Computed values

Calculations on nickel monosilicide (space group No. 62) (MnP-type structure, axes b < a < c, in uniaxial strain normal to (001), lateral lattice held) with DFT (r2SCAN) yield a small-strain longitudinal modulus of 257 GPa.